Simulation summary

the (112̄0) FrYO₂ surface (#194) (3.5 Å thick film) was studied in r2SCAN meta-GGA, where its electron affinity equals 1.06 eV.
Within HISS, the (010) surface of Al2MnWO8 (Cmmm) (9.7 Å film) is found to have an electron affinity of 6.30 eV.
Within HSE03, the (11-20) surface of Y2NiAs2 (P63/mmc) (6.1 Å film) is found to have an electron affinity of 3.61 eV.
The (010) surface of Sr3Cd2P4 (C2/m) (4.3 Å film) was studied in DFT-LDA, where its electron affinity equals 2.35 eV.
Within HSE06 hybrid DFT, the (010) AuCuF₆ surface (#14) (5.5 Å thick film) is found to have an electron affinity of 8.52 eV.
Within HSE12s, the (010) ordered Sc₀.₅Ga₀.₅N surface (#12) (6.2 Å thick film) (remark: doubtful: the cells may differ in a second way, such as a distortion that only some of them made, so their differences needn't come from the stated change) is found to have an electron affinity of 2.82 eV.
Within r2SCAN+rVV10, the (100) surface of Ag2AlBO4 (I-4) (7.2 Å film) is found to have an electron affinity of 4.34 eV.
An ultrathin sheet of phosphorus was studied in PBEsol+D3(BJ), where its electron affinity equals 4.19 eV.
Within r2SCAN meta-GGA, the (010) Fr₂Tl₃I₅ surface (#12) (7.6 Å thick film) is found to have an electron affinity of 1.92 eV.
Within r2SCAN meta-GGA, the (100) GaAl₄As₄Sb surface (#119) (4.1 Å thick film) is found to have an electron affinity of 3.59 eV.
Within HSE06 hybrid DFT, the (112̄0) RbHgTlCl₆ surface (#149) (13.6 Å thick film) is found to have an electron affinity of 4.74 eV.
Within HSE06 hybrid DFT, the (010) Na₂CrF₄ surface (#14) (9.4 Å thick film) is found to have an electron affinity of 1.10 eV.
A sheet of YPSe4 (P-1) (2 layers) was studied in rVV10, where its electron affinity equals 4.85 eV.
the (100) CsPb₂Cl₅ surface (#71) (10.8 Å thick film) was studied in HLE16, where its electron affinity equals 3.49 eV.
the (010) ordered InP₀.₅Sb₀.₅ surface (#8) (6.6 Å thick film) was studied in r2SCAN meta-GGA, where its electron affinity equals 4.43 eV.
Within DFT (PBEsol), the (010) surface of Na2TlAs (P21/m) (11.3 Å film) is found to have an electron affinity of 2.94 eV.